DFT results

Ba3SrMo4O16 (No. 1), F-on-O substitution (F_{O}) (site 16 of 16), 1 in 32 by r²SCAN+rVV10 => total spin moment ms of the cell 1 μ_B, largest single-site spin moment (m_max) 0.404 μ_B
MoRe2Se4 (No. 1), Ru-on-Re substitution (Ru_{Re}) (site 2 of 4), 1 in 8 by PBEsol (remark: doubtful: the moment doesn't fit the electron count, so bands are partly filled on this k-mesh) => total spin moment ms of the cell 0.517 μ_B, largest single-site spin moment (m_max) 0.186 μ_B